First-principles data

Zr_Hf in hafnium diboride (P6/mmm) was studied in RPBE on r2SCAN geometries (remark: not checked against measurements; may not be converged with the cell's size), where its dissolution energy of Zr with elemental bulk Zr and Hf as reference states equals -0.06 eV.